Computed values

Formula & Space group & Method & Heat of formation [eV/atom] \\
\hline
Ca3RhO6 & P21/c & r2SCAN meta-GGA & -2.23 \\
LiLa₃Mn₂O₉ & No. 165 & r2SCAN+U & -3.01 \\
BaSn₃S₄ & No. 160 & r2SCAN+rVV10 & -1.02 \\
LiCrSe₂ & No. 164 & r2SCAN meta-GGA & -1.12 \\